{"formula": "BaSrSe2O8", "sg": "P-3m1, #164", "xc": "DFT-PBEsol", "formation enthalpy [eV/atom]": -1.72}
{"formula": "CaIr2SiGe", "sg": "I4mm, #107", "case": "(100) biaxial strain, ε = +1%", "xc": "WC", "D(E) averaged from about 0.2 eV below to about 0.2 eV above E_F [states/eV per atom]": 0.277}
{"formula": "SrAl2S4", "sg": "I422, #97", "xc": "DFT-PBEsol", "remark": "doubtful: two programs disagree under PBEsol", "reciprocal of the direction-averaged inverse hole effective mass [m₀]": 1.333}
{"formula": "HfCuZn4", "sg": "P6/mmm, #191", "case": "with the lattice vectors of HfPdZn4", "xc": "MS2", "D(E) averaged from about 0.2 eV below to about 0.2 eV above E_F [states/eV per atom]": 0.400}
{"formula": "Sn2GeSe2S", "sg": "Cm", "xc": "DFT-HSE06", "reciprocal of the direction-averaged inverse hole effective mass [m₀]": 0.187, "mixing enthalpy with respect to P3m1 Sn2GeSe3 and P3m1 Sn2GeS3 [meV/atom]": 0.941}
{"formula": "Mg6TiO8", "sg": "Fm-3m, #225", "case": "uniaxial strain ε = -0.75% along [001]", "xc": "DFT-HSE06", "calculated VBM–CBM gap [eV]": 5.54}
{"formula": "InCdBiCl6", "sg": "P312, #149", "xc": "DFT-r2SCAN", "formation enthalpy [eV/atom]": -1.19}
{"formula": "AlTaO4", "sg": "Cmmm, #65", "xc": "DFT-HSE06", "remark": "without LO-TO splitting", "top zone-centre optical mode [1/cm]": 868}
{"formula": "Al4NSb3", "sg": "I-42m, #121", "case": "uniaxial strain ε = +4.5% along [110]", "xc": "DFT-r2SCAN", "unit-cell edge length a [Å]": 5.877, "unit-cell edge length c [Å]": 10.81, "mass per unit volume [g/cm^3]": 4.336, "average distance from each atom to its closest neighbor [Å]": 2.229, "shortest Al–neighbor distance in the first coordination shell [Å]": 1.957, "distance from aluminum to the furthest atom in its first coordination sphere [Å]": 1.967}
{"formula": "Rb4AuICl2", "sg": "P2/m, #10", "xc": "DFT-PBEsol", "static relative permittivity": 5.9}
{"formula": "LaCo2Sn2B", "sg": "P4/mmm", "case": "on the lattice of LaCo2Ga2B", "xc": "DFT-PBEsol", "net magnetization [μB per atom]": 0.19}
{"formula": "CrAu4", "sg": "C2/m, #12", "case": "(001) biaxial strain, ε = +1.5%", "xc": "DFT-HSE06", "calculated VBM–CBM gap [eV]": 0.00}
{"formula": "LiZrPtGa", "sg": "F-43m", "case": "+4.5% biaxial strain in the (001) plane, other dimensions held", "xc": "SCAN+rVV10", "calculated VBM–CBM gap [eV]": 1.35}
{"formula": "CsNaLiTaS4", "sg": "I-4", "case": "at 2 GPa", "xc": "DFT-PBEsol", "remark": "without LO-TO splitting", "top zone-centre optical mode [1/cm]": 437}
{"formula": "Cd2Mg4SOTe4", "sg": "C2, #5", "xc": "DFT-PBEsol", "formation enthalpy [eV/atom]": -0.86}
{"formula": "ZnAl2O4 spinel", "case": "-2.25% strain along [111], no Poisson relaxation", "xc": "PET-OMat-S (machine-learned potential)", "strain energy per atom [meV/atom]": 5.913, "tension-positive uniaxial stress [GPa]": -8.710}